[HSE06 with spin–orbit coupling] thortveitite-type dizinc pyrophosphate, positive charge carriers (holes): thermoelectric power at 600 K and a carrier density of 1e+18 cm⁻³ = 652 μV/K, thermoelectric power at 600 K and a carrier density of 1e+19 cm⁻³ = 454 μV/K, thermoelectric power at 600 K and a carrier density of 1e+20 cm⁻³ = 259 μV/K, thermoelectric power at 600 K and a carrier density of 1e+21 cm⁻³ = 96 μV/K